{"compound": "GaBrCl", "space_group": "No. 12", "method": "HSE06", "calculated band-gap energy [eV]": 3.80}
{"compound": "K₂NaH₃", "space_group": "No. 164", "method": "r2SCAN+rVV10", "E_form [eV per atom]": -0.28}
{"compound": "NaLaTiO4", "space_group": "P4/nmm", "method": "HSE06, on the structure from r2SCAN", "ion-clamped dielectric constant from the HSE06 hybrid functional": 3.93}
{"compound": "In5Se5Br3", "space_group": "P3m1", "method": "r2SCAN+rVV10, averaged at 300 K", "direction-averaged hole mass [m0]": 3.38}